Calculated properties

- HfSnPtS6, sheet: N12 EA 4.83 eV
- tetragonal AgRbC2 (P4/mmm), (110) surface plane, film thickness 18.9 Å: DFT-HSE06 EA 2.11 eV
- monoclinic GeO2, (001) surface plane, film thickness 4.4 Å: DFT-HSE06 EA 4.68 eV
- monoclinic Zn3Cd3S4Se2 (C2), (100) surface plane, film thickness 18.1 Å: rev-vdW-DF2 EA 4.59 eV
- monoclinic Al3LaO6 (C2/c), (001) surface plane, film thickness 5.4 Å: PBEsol+D3(BJ) EA 1.42 eV
- tetragonal ZrMgN2 (I41/amd), (101) surface plane, film thickness 16.0 Å: DFT-PBEsol EA 3.26 eV
- rhombohedral SnS2 (R-3m), nanosheet, N = 3 layers: HSE12s EA 5.03 eV; vs experiment: SnS2 (P-3m1): electron affinity 4.24 eV
- monoclinic NbAlO4 (C2/c), (010) surface plane, film thickness 5.0 Å: DFT-r2SCAN EA 3.38 eV
- orthorhombic SiGe (Fmmm), (110) surface plane, 12.7 Å film with H-terminated surfaces: r2SCAN+SOC EA 3.68 eV
- hexagonal PbO (P63mc), nanosheet, 1L nanosheet: DFT (LDA) EA 2.57 eV
- CdPb2O2I2, nanosheet: HISS EA 2.80 eV
- In4Se3S, nanosheet: vdW-DF3-opt2 (remark: doubtful) EA 4.79 eV
- tetragonal Zn2SrAs2 (I4/mmm), (100) surface plane, film thickness 8.0 Å: DFT-PBEsol EA 3.67 eV
- monoclinic Sn2SrRb2Se4 (C2/m), (100) surface plane, film thickness 7.9 Å: HSE12s EA 3.00 eV
- MgGeO3 ilmenite, (10-11) surface plane, film thickness 16.4 Å: DFT-PBEsol EA 3.41 eV
- rhombohedral Y2GeCl2 (R-3m), nanosheet, 1L nanosheet: HSE12s EA 3.97 eV
- trigonal CdScCsCl6 (P312), (11-20) surface plane, film thickness 13.3 Å: MS-PBEl EA 3.46 eV
- tetragonal Bi2AlIn (I-42d), (110) surface plane, film thickness 9.3 Å: DFT-r2SCAN EA 3.73 eV
- LaBr3, slab cut parallel to the (0001) plane, t ≈ 11 Å, outermost Br atoms replaced with Cl: DFT-HSE06 EA 2.46 eV
- orthorhombic K3H2F (Immm), (100) surface plane, film thickness 5.8 Å: DFT (LDA) EA 0.61 eV
- CuMgAs, slab cut parallel to the (11-20) plane, slab thickness of about 8 Å, indexed in the ordered cell, Mg atoms nearest the surface replaced with Zn: DFT-r2SCAN EA 4.33 eV
- orthorhombic Co2CuSrF8 (Cmmm), (010) surface plane, film thickness 7.2 Å: HISS EA 4.52 eV
- rhombohedral Mg3N2 (R-3c), (11-20) surface plane, film thickness 8.1 Å: sX-LDA EA 2.47 eV
- Tl2Se5, (010) film, about 12 Å thick, with S for the outermost Se: DFT-HSE06 EA 4.34 eV